DFT-r2SCAN gives Ba7BiRu16O48 (P31m) (remark: the magnetic order is undecided) a total magnetic moment per atom of 0.01 μB/atom. r²SCAN+rVV10 predicts that Bi₅Y₆Te (C2/m) has a total magnetic moment per atom of 0.00 μB/atom. r²SCAN+rVV10 gives Ca2Cl3F (C2/m) a total magnetic moment per atom of 0.00 μB/atom. r²SCAN+rVV10 gives Mg₂Ca₃Ba₂ (I4/mmm) (remark: the magnetic order is undecided) a total magnetic moment per atom of 0.07 μB/atom.